DFT results

β-cadmium oxalate, n-type carriers; HSE06+SOC; Seebeck coefficient α for a doping density of 1e+18/cm³ at 900 K: -846 uV/K; Seebeck coefficient α for a doping density of 1e+19/cm³ at 900 K: -647 uV/K; Seebeck coefficient α for a doping density of 1e+20/cm³ at 900 K: -449 uV/K; Seebeck coefficient α for a doping density of 1e+21/cm³ at 900 K: -250 uV/K
rhodium silicide in P2_1/c, No. 14, positive charge carriers (holes); r²SCAN+SOC (remark: The undoped crystal's own electrons and holes change the coefficient by 10 μV/K or more up to 10²⁰ per cm³ at 300 K, up to 10²¹ at 600 K and up to 10²¹ at 900 K, and the second set's often at heavier doping and lower temperature too. Those values, of which some even have their sign reversed, hang on the overlap, and on giving electrons and holes the same relaxation time. HSE06 gives these bands no gap); Seebeck coefficient α for a doping density of 1e+18/cm³ at 900 K: -20 uV/K; Seebeck coefficient α for a doping density of 1e+19/cm³ at 900 K: -19 uV/K; Seebeck coefficient α for a doping density of 1e+20/cm³ at 900 K: -14 uV/K; Seebeck coefficient α for a doping density of 1e+21/cm³ at 900 K: 36 uV/K
sodium cadmium antimonide NaCdSb in Pnma, No. 62, n-type carriers; r²SCAN+SOC (remark: The undoped crystal's own electrons and holes change the coefficient by 10 μV/K or more up to 10¹⁹ per cm³ at 600 K and up to 10¹⁹ at 900 K, and the second set's often at heavier doping and lower temperature too. Those values hang on the gap, and on giving electrons and holes the same relaxation time. r2SCAN usually makes a gap too narrow. HSE06 gives these bands a gap of 0.43 eV); Seebeck coefficient α for a doping density of 1e+18/cm³ at 900 K: -160 uV/K; Seebeck coefficient α for a doping density of 1e+19/cm³ at 900 K: -214 uV/K; Seebeck coefficient α for a doping density of 1e+20/cm³ at 900 K: -168 uV/K; Seebeck coefficient α for a doping density of 1e+21/cm³ at 900 K: -89 uV/K
SnSiP3 in Pnma, No. 62, n-type carriers; r²SCAN+SOC (remark: The undoped crystal's own electrons and holes change the coefficient by 10 μV/K or more up to 10²¹ per cm³ at 300 K, up to 10²¹ at 600 K and up to 10²¹ at 900 K, and the second set's often at heavier doping and lower temperature too. Those values hang on the overlap, and on giving electrons and holes the same relaxation time. r2SCAN can close a real gap. HSE06 gives these bands no gap); Seebeck coefficient α for a doping density of 1e+18/cm³ at 900 K: -4 uV/K; Seebeck coefficient α for a doping density of 1e+19/cm³ at 900 K: -4 uV/K; Seebeck coefficient α for a doping density of 1e+20/cm³ at 900 K: -3 uV/K; Seebeck coefficient α for a doping density of 1e+21/cm³ at 900 K: -1 uV/K
barium bismuth oxide Ba5Bi2O2 in P4/mmm, No. 123, positive charge carriers (holes); HSE06+SOC; Seebeck coefficient α for a doping density of 1e+18/cm³ at 900 K: 34 uV/K; Seebeck coefficient α for a doping density of 1e+19/cm³ at 900 K: 156 uV/K; Seebeck coefficient α for a doping density of 1e+20/cm³ at 900 K: 132 uV/K
CuSi2P3 in Cc, No. 9, positive charge carriers (holes); r²SCAN+SOC (remark: The undoped crystal's own electrons and holes change the coefficient by 10 μV/K or more up to 10¹⁸ per cm³ at 600 K and up to 10¹⁹ at 900 K, and the second set's often at heavier doping and lower temperature too. Those values, of which some even have their sign reversed, hang on the gap, and on giving electrons and holes the same relaxation time. r2SCAN usually makes a gap too narrow. HSE06 gives these bands a gap of 0.98 eV); Seebeck coefficient α for a doping density of 1e+18/cm³ at 900 K: -59 uV/K; Seebeck coefficient α for a doping density of 1e+19/cm³ at 900 K: 193 uV/K; Seebeck coefficient α for a doping density of 1e+20/cm³ at 900 K: 270 uV/K; Seebeck coefficient α for a doping density of 1e+21/cm³ at 900 K: 98 uV/K
zinc blende mercury selenide, positive charge carriers (holes); r²SCAN+SOC (remark: The undoped crystal's own electrons and holes change the coefficient by 10 μV/K or more up to 10¹⁹ per cm³ at 300 K, up to 10²⁰ at 600 K and up to 10²⁰ at 900 K, and the second set's often at heavier doping and lower temperature too. Those values, of which some even have their sign reversed, hang on the overlap, and on giving electrons and holes the same relaxation time. r2SCAN can close a real gap. HSE06 gives these bands no gap); Seebeck coefficient α for a doping density of 1e+18/cm³ at 900 K: -32 uV/K; Seebeck coefficient α for a doping density of 1e+19/cm³ at 900 K: -7 uV/K; Seebeck coefficient α for a doping density of 1e+20/cm³ at 900 K: 165 uV/K; Seebeck coefficient α for a doping density of 1e+21/cm³ at 900 K: 125 uV/K
Ca3(BO3)As in P63/mmc, electrons; r²SCAN+SOC; Seebeck coefficient α for a doping density of 1e+18/cm³ at 900 K: -746 uV/K; Seebeck coefficient α for a doping density of 1e+19/cm³ at 900 K: -548 uV/K; Seebeck coefficient α for a doping density of 1e+20/cm³ at 900 K: -353 uV/K; Seebeck coefficient α for a doping density of 1e+21/cm³ at 900 K: -174 uV/K
MgAl2Te3Se in P1, holes; r²SCAN+SOC; Seebeck coefficient α for a doping density of 1e+18/cm³ at 900 K: 741 uV/K; Seebeck coefficient α for a doping density of 1e+19/cm³ at 900 K: 542 uV/K; Seebeck coefficient α for a doping density of 1e+20/cm³ at 900 K: 347 uV/K; Seebeck coefficient α for a doping density of 1e+21/cm³ at 900 K: 162 uV/K
Sr3Sc(BO3)3 in R-3, holes; HSE06+SOC (remark: The holes are so heavy that they may hop rather than move in bands, which the calculation assumes); Seebeck coefficient α for a doping density of 1e+18/cm³ at 900 K: 837 uV/K; Seebeck coefficient α for a doping density of 1e+19/cm³ at 900 K: 639 uV/K; Seebeck coefficient α for a doping density of 1e+20/cm³ at 900 K: 440 uV/K; Seebeck coefficient α for a doping density of 1e+21/cm³ at 900 K: 240 uV/K
MgGaAlTe2Se2 in P1, No. 1, positive charge carriers (holes); HSE06+SOC; Seebeck coefficient α for a doping density of 1e+18/cm³ at 900 K: 746 uV/K; Seebeck coefficient α for a doping density of 1e+19/cm³ at 900 K: 548 uV/K; Seebeck coefficient α for a doping density of 1e+20/cm³ at 900 K: 351 uV/K; Seebeck coefficient α for a doping density of 1e+21/cm³ at 900 K: 164 uV/K
orpiment (As2S3) in P21/c, holes; HSE06+SOC; Seebeck coefficient α for a doping density of 1e+18/cm³ at 900 K: 721 uV/K; Seebeck coefficient α for a doping density of 1e+19/cm³ at 900 K: 522 uV/K; Seebeck coefficient α for a doping density of 1e+20/cm³ at 900 K: 326 uV/K; Seebeck coefficient α for a doping density of 1e+21/cm³ at 900 K: 145 uV/K
Sr(N3)2 in Fddd, electrons; HSE06+SOC; Seebeck coefficient α for a doping density of 1e+18/cm³ at 900 K: -634 uV/K; Seebeck coefficient α for a doping density of 1e+19/cm³ at 900 K: -436 uV/K; Seebeck coefficient α for a doping density of 1e+20/cm³ at 900 K: -244 uV/K; Seebeck coefficient α for a doping density of 1e+21/cm³ at 900 K: -97 uV/K
InSiSe3 in P-31m, No. 162, positive charge carriers (holes); HSE06+SOC; Seebeck coefficient α for a doping density of 1e+18/cm³ at 900 K: 744 uV/K; Seebeck coefficient α for a doping density of 1e+19/cm³ at 900 K: 546 uV/K; Seebeck coefficient α for a doping density of 1e+20/cm³ at 900 K: 348 uV/K; Seebeck coefficient α for a doping density of 1e+21/cm³ at 900 K: 158 uV/K
Ba2SnSbP in P2_1/m, No. 11, positive charge carriers (holes); HSE06+SOC; Seebeck coefficient α for a doping density of 1e+18/cm³ at 900 K: -114 uV/K; Seebeck coefficient α for a doping density of 1e+19/cm³ at 900 K: -51 uV/K; Seebeck coefficient α for a doping density of 1e+20/cm³ at 900 K: 191 uV/K; Seebeck coefficient α for a doping density of 1e+21/cm³ at 900 K: 53 uV/K
ordered Mg0.25Zn0.75S in Pm, No. 6, positive charge carriers (holes); HSE06+SOC; Seebeck coefficient α for a doping density of 1e+18/cm³ at 900 K: 743 uV/K; Seebeck coefficient α for a doping density of 1e+19/cm³ at 900 K: 545 uV/K; Seebeck coefficient α for a doping density of 1e+20/cm³ at 900 K: 349 uV/K; Seebeck coefficient α for a doping density of 1e+21/cm³ at 900 K: 167 uV/K